Calculated properties

## amorphous InGaZnO_x (In/Ga/Zn molar ratio 1/3/6), Ga atom (bonded to 4 O; 3.70 Å from the defect) at an O vacancy holding two H (charge +2; as one H on metal and a hydroxyl; the missing O was bonded to 4 Zn; nearest metals Zn at 1.8 Å, Zn at 2.1 Å, Zn at 2.7 Å, Zn at 2.9 Å and Ga at 3.5 Å)
r2SCAN meta-GGA results
remark: not checked against measurements; a learned potential made the glass; without the cell's charged background, about 0.2 eV higher per unit of positive charge; with the core hole its sign may differ
initial-state Ga 1s core-level shift (CLS) from the mean Ga binding energy in the defect-free film: -0.05 eV
initial-state Ga 1s core-level binding energy shift relative to the same atom in the defect-free structure: -0.01 eV

## amorphous In-Ga oxide (In:Ga = 1:2), Ga atom (neighbours O at 1.84, 1.86, 1.88 and 1.91 Å; nearest metal In at 2.94 Å; 2.38 Å from the defect) at interstitial H (charge +1; as a hydroxyl; nearest metals Ga at 2.4 Å, Ga at 2.5 Å, In at 2.5 Å, Ga at 2.6 Å and In at 2.8 Å)
r2SCAN meta-GGA results
remark: not checked against measurements; a learned potential made the glass; without the cell's charged background, about 0.2 eV higher per unit of positive charge; with the core hole its sign may differ
initial-state Ga 1s core-level shift (CLS) from the mean Ga binding energy in the defect-free film: 0.56 eV
initial-state Ga 1s core-level binding energy shift relative to the same atom in the defect-free structure: 0.65 eV

## amorphous InGaZnO_x (In/Ga/Zn molar ratio 1/4/1), Ga atom (neighbours O at 1.83, 1.84 and 1.89 Å; H at 1.56 Å; nearest metal Ga at 3.12 Å; 1.5 Å from the defect) at an O vacancy holding two H (charge +2; as one H on metal and a hydroxyl; the missing O was bonded to 3 Ga; nearest metals Ga at 1.5 Å, Zn at 2.9 Å, Ga at 3.0 Å, Ga at 3.0 Å and Ga at 3.0 Å)
r2SCAN meta-GGA results
remark: not checked against measurements; a learned potential made the glass; includes a lasting rearrangement of the glass; without the cell's charged background, about 0.2 eV higher per unit of positive charge; with the core hole its sign may differ
initial-state Ga 1s core-level shift (CLS) from the mean Ga binding energy in the defect-free film: -0.23 eV
initial-state Ga 1s core-level binding energy shift relative to the same atom in the defect-free structure: -0.12 eV

## a-Ga-Zn-O (cation ratio Ga:Zn = 5:1), Ga atom (bonded to 6 O; 2.61 Å from the defect) at interstitial H (charge -1; as H on metal; nearest metals Ga at 1.6 Å, Ga at 2.3 Å, Ga at 2.6 Å, Ga at 3.0 Å and Ga at 3.2 Å)
r2SCAN meta-GGA results
remark: not checked against measurements; a learned potential made the glass; usually not the lowest form at this charge; without the cell's charged background, about 0.2 eV higher per unit of positive charge; with the core hole its sign may differ
initial-state Ga 1s core-level shift (CLS) from the mean Ga binding energy in the defect-free film: -0.10 eV
initial-state Ga 1s core-level binding energy shift relative to the same atom in the defect-free structure: 0.01 eV

## amorphous InGaZnO_x (In/Ga/Zn molar ratio 3/2/1), Ga atom (neighbours O at 1.81, 1.81, 1.86 and 1.94 Å; nearest metal Zn at 3.11 Å; 3.5 Å from the defect) at an O vacancy (charge +2; the missing O was bonded to 1 In and 2 Ga; nearest metals In at 1.9 Å, Ga at 2.2 Å, Ga at 2.7 Å, Ga at 3.4 Å and Ga at 3.5 Å)
r2SCAN meta-GGA results
remark: not checked against measurements; a learned potential made the glass; includes a lasting rearrangement of the glass; without the cell's charged background, about 0.2 eV higher per unit of positive charge; with the core hole its sign may differ
initial-state Ga 1s core-level shift (CLS) from the mean Ga binding energy in the defect-free film: -0.70 eV
initial-state Ga 1s core-level binding energy shift relative to the same atom in the defect-free structure: -0.59 eV

## a-Ga-Zn-O (cation ratio Ga:Zn = 1:2), Ga atom (bonded to 4 O; 3.62 Å from the defect) at interstitial H (charge +1; as a hydroxyl; nearest metals Ga at 2.4 Å, Zn at 2.5 Å, Zn at 2.5 Å, Zn at 2.7 Å and Zn at 2.7 Å)
r2SCAN meta-GGA results
remark: not checked against measurements; a learned potential made the glass; includes a lasting rearrangement of the glass; without the cell's charged background, about 0.2 eV higher per unit of positive charge; with the core hole its sign may differ
initial-state Ga 1s core-level shift (CLS) from the mean Ga binding energy in the defect-free film: 0.59 eV
initial-state Ga 1s core-level binding energy shift relative to the same atom in the defect-free structure: 0.08 eV

## amorphous Ga-Zn oxide (Ga:Zn = 1:1), Ga atom (bonded to 4 O; 1.82 Å from the defect) at an O vacancy (charge +2; the missing O was bonded to 2 Ga and 2 Zn; nearest metals Ga at 1.8 Å, Ga at 2.0 Å, Zn at 2.1 Å, Zn at 2.6 Å and Zn at 3.4 Å)
r2SCAN meta-GGA results
remark: not checked against measurements; a learned potential made the glass; without the cell's charged background, about 0.2 eV higher per unit of positive charge; with the core hole its sign may differ
initial-state Ga 1s core-level shift (CLS) from the mean Ga binding energy in the defect-free film: 0.15 eV
initial-state Ga 1s core-level binding energy shift relative to the same atom in the defect-free structure: 0.19 eV

## amorphous In-Ga oxide (In:Ga = 1:5), Ga atom (bonded to 4 O; 3.07 Å from the defect) at interstitial H (charge -1; as H on metal; nearest metals In at 1.7 Å, Ga at 2.3 Å, Ga at 2.7 Å, Ga at 2.9 Å and Ga at 3.0 Å)
r2SCAN meta-GGA results
remark: not checked against measurements; a learned potential made the glass; usually not the lowest form at this charge; includes a lasting rearrangement of the glass; without the cell's charged background, about 0.2 eV higher per unit of positive charge; with the core hole its sign may differ
initial-state Ga 1s core-level shift (CLS) from the mean Ga binding energy in the defect-free film: -0.33 eV
initial-state Ga 1s core-level binding energy shift relative to the same atom in the defect-free structure: -0.39 eV